r²SCAN gives Ru2MnScC (P4/mmm) a volume of 13.2 Å³ per atom.